formula  symmetry  theory  result
LiCu₂Zn₂  #139  r2SCAN  specific surface energy of the easiest face in its most favourable termination 0.61 J/m^2; work function of the most stable termination of the lowest-energy surface 3.14 eV
AcFeN₂  #152  r2SCAN+rVV10  specific surface energy of the easiest face in its most favourable termination 1.38 J/m^2
Bi₄GeSe₄  #164  r2SCAN+rVV10  specific surface energy of the easiest face in its most favourable termination 0.27 J/m^2
Pt₄Si  #65  r2SCAN  specific surface energy of the easiest face in its most favourable termination 1.67 J/m^2; work function of the most stable termination of the lowest-energy surface 5.58 eV
Sc₄SbS₂  #63  r2SCAN  specific surface energy of the easiest face in its most favourable termination 0.79 J/m^2; work function of the most stable termination of the lowest-energy surface 3.34 eV
UMg₂Rh₅  #139  r2SCAN  specific surface energy of the easiest face in its most favourable termination 1.29 J/m^2; work function of the most stable termination of the lowest-energy surface 3.13 eV
Y₃C₄  #128  r2SCAN  specific surface energy of the easiest face in its most favourable termination 1.14 J/m^2; work function of the most stable termination of the lowest-energy surface 2.67 eV
Mn₂Fe₃Al₄  #139  r2SCAN  specific surface energy of the easiest face in its most favourable termination 2.11 J/m^2; work function of the most stable termination of the lowest-energy surface 4.52 eV
SrAu₂  #74  r2SCAN  specific surface energy of the easiest face in its most favourable termination 0.63 J/m^2
Sc₂Ni₂Ge  #15  r2SCAN  specific surface energy of the easiest face in its most favourable termination 1.48 J/m^2; work function of the most stable termination of the lowest-energy surface 3.88 eV
Hf₂Te  #12  r2SCAN  specific surface energy of the easiest face in its most favourable termination 0.51 J/m^2; work function of the most stable termination of the lowest-energy surface 3.89 eV
Au7Hg  Fm-3m  r2SCAN+rVV10  specific surface energy of the easiest face in its most favourable termination 0.79 J/m^2; work function of the most stable termination of the lowest-energy surface 4.40 eV
PbNb₆Te₈  #147  r2SCAN+rVV10  specific surface energy of the easiest face in its most favourable termination 0.34 J/m^2; work function of the most stable termination of the lowest-energy surface 4.71 eV
La3ZrO  Pm-3m  r2SCAN+rVV10  specific surface energy of the easiest face in its most favourable termination 0.84 J/m^2; work function of the most stable termination of the lowest-energy surface 2.61 eV
Pt₇SnSb₂  #139  r2SCAN  specific surface energy of the easiest face in its most favourable termination 0.12 J/m^2; work function of the most stable termination of the lowest-energy surface 4.42 eV
Fe₃GaGe₂  #191  r2SCAN  specific surface energy of the easiest face in its most favourable termination 0.95 J/m^2; work function of the most stable termination of the lowest-energy surface 5.05 eV
La2Ni3Ga5  Ibam  r2SCAN  specific surface energy of the easiest face in its most favourable termination 1.06 J/m^2
LaMgCu₂  #194  r2SCAN  specific surface energy of the easiest face in its most favourable termination 0.65 J/m^2; work function of the most stable termination of the lowest-energy surface 2.42 eV
Hf₄C₃Sb  #194  r2SCAN  specific surface energy of the easiest face in its most favourable termination 0.24 J/m^2; work function of the most stable termination of the lowest-energy surface 4.81 eV
Sc₂Zr₃N₄  #164  r2SCAN  specific surface energy of the easiest face in its most favourable termination 1.45 J/m^2; work function of the most stable termination of the lowest-energy surface 2.74 eV
W₂Be  #140  r2SCAN  specific surface energy of the easiest face in its most favourable termination 3.44 J/m^2; work function of the most stable termination of the lowest-energy surface 4.96 eV
Ce₃SbAs₂  #71  r2SCAN+rVV10  specific surface energy of the easiest face in its most favourable termination 0.75 J/m^2; work function of the most stable termination of the lowest-energy surface 3.55 eV
ScNbSb  #139  r2SCAN+rVV10  specific surface energy of the easiest face in its most favourable termination 0.83 J/m^2; work function of the most stable termination of the lowest-energy surface 4.33 eV
Hf3Te  P4/nmm  r2SCAN  specific surface energy of the easiest face in its most favourable termination 0.07 J/m^2; work function of the most stable termination of the lowest-energy surface 4.04 eV
V₄GaGeC₂  #187  r2SCAN  specific surface energy of the easiest face in its most favourable termination 1.52 J/m^2; work function of the most stable termination of the lowest-energy surface 5.50 eV
Ti2MoIn  P4/mmm  r2SCAN  specific surface energy of the easiest face in its most favourable termination 1.20 J/m^2; work function of the most stable termination of the lowest-energy surface 3.95 eV
FeZn₂  #63  r2SCAN  specific surface energy of the easiest face in its most favourable termination 0.79 J/m^2; work function of the most stable termination of the lowest-energy surface 4.18 eV
Sc7ZrN8  Fm-3m  r2SCAN  specific surface energy of the easiest face in its most favourable termination 1.42 J/m^2; work function of the most stable termination of the lowest-energy surface 2.48 eV
Sc₄Pd₂In₅  #10  r2SCAN  specific surface energy of the easiest face in its most favourable termination 0.91 J/m^2
ZrNiBC  P4/nmm  r2SCAN  specific surface energy of the easiest face in its most favourable termination 1.90 J/m^2; work function of the most stable termination of the lowest-energy surface 4.13 eV
Sc₅As₃  #62  r2SCAN  specific surface energy of the easiest face in its most favourable termination 1.11 J/m^2; work function of the most stable termination of the lowest-energy surface 3.59 eV
La₂BiN  #129  r2SCAN  specific surface energy of the easiest face in its most favourable termination 0.32 J/m^2; work function of the most stable termination of the lowest-energy surface 3.58 eV